{"compound": "NaLiS", "space_group": "P4_2/mmc, no. 131", "method": "DFT-r2SCAN", "volume per atom [Å³ per atom]": 19.5}